YSi in Cmcm, off-center substitutional N at the Si site / DFT (PBEsol) (remark: not checked against measurements) / formation energy relative to the most stable N site in the extreme Y-rich limit, where a native defect has zero formation energy 0.00 eV / formation energy relative to the most stable N site in the extreme Si-rich limit, where a native defect has zero formation energy 3.03 eV / defect formation energy relative to the lowest-energy N site, with chemical potentials halfway between their extremes 1.23 eV
PtSi in Pnma, off-center substitutional N at the Si site / RPBE (remark: not checked against measurements; the crystal distorts easily, so it may depend on the cell; a host atom left its site as it relaxed; may depend on the cell's size) / formation energy relative to the most stable N site in the extreme Pt-rich limit, where a native defect has zero formation energy 1.92 eV / formation energy relative to the most stable N site in the extreme Si-rich limit, where a native defect has zero formation energy 3.07 eV / defect formation energy relative to the lowest-energy N site, with chemical potentials halfway between their extremes 2.49 eV